Simulation summary

| Crystal | Method | Result |
|---|---|---|
| P41212 SiO2(001) on P21 HfZrO4(001) [ferroelectric hafnia (100)] | r2SCAN+rVV10 | work of separation 3.19 J/m²; shortest distance across 1.64 Å; interface dipole 1.36 eV |
| body-centered cubic W(110)/Os(10-10) junction, lattice match 2 | r2SCAN+rVV10 | work of separation 6.61 J/m²; shortest distance across 2.52 Å; contact potential -0.263 eV |